Computed values

Q: What does r2SCAN+rVV10 give for the rubidium zinc arsenide Rb4Zn7As7 in #63?
A: The mean interband ε2 from 800 to 2500 nm is 1.2.

Q: What does r2SCAN+rVV10 give for the thallium gold chloride TlAuCl3 in #12?
A: The computed band gap is 0.93 eV.

Q: What does r2SCAN meta-GGA give for Pd3As2 in Ibam?
A: The colour CIELAB (L*) is 81, the colour CIELAB (a*) is 0.00, the colour CIELAB (b*) is 3 and the colour CIELAB (C*) is 3.

Task: estimate the r2SCAN meta-GGA result for TbNiGa4 in Cmcm.
Answer: shear modulus 53.5 GPa, Young's modulus 136 GPa, Poisson ratio 0.27, density 8.18 g/cm³, hydrostatic bulk modulus 98.6 GPa and universal anisotropy index 0.25

Q: What does r2SCAN meta-GGA give for TaNiAl in Imma?
A: The nearest neighbours (Ni–Ni) is 2.43 Å, the nearest neighbours (Ni–Al) is 2.44 Å and the nearest neighbours (Ta–Ni) is 2.84 Å.

Q: What does r2SCAN meta-GGA give for Y4Co7Sn6 in Im-3m?
A: The field gradient Vzz (Y) is 8.55 ×10²¹ V/m², the field gradient's asymmetry (Y) is 0.11, the field gradient Vzz (Sn) is 10.7 ×10²¹ V/m² and the field gradient's asymmetry (Sn) is 0.06.

Q: What does r2SCAN meta-GGA give for LaCuZn3 intermetallic in #63?
A: The permittivity at 633 nm (ε1) is -9.7 and the permittivity at 633 nm (ε2) is 16.

Task: estimate the r2SCAN+U result for AgV(SO4)2 in C2/m.
Answer: energy above hull 0.0 meV/atom and density 3.78 g/cm³

Task: estimate the r2SCAN meta-GGA result for the strontium palladium silicide SrPd3Si2 in #191.
Answer: volume 17.8 Å³/atom

Q: What does r2SCAN+rVV10 give for the lithium plutonium bromide Li3PuBr8 in #12?
A: The volume is 27.2 Å³/atom.

Q: What does r2SCAN+rVV10 give for Ni2ZrTe3 in P21/m?
A: The nearest neighbours (Ni–Te) is 2.51 Å and the nearest neighbours (Ni–Zr) is 2.72 Å.

Q: What does HSE06 hybrid DFT give for the thallium cerium bromide Tl3CeBr6 in #14?
A: The sizes of the largest moments within atomic spheres (Ce) is 0.99 μB.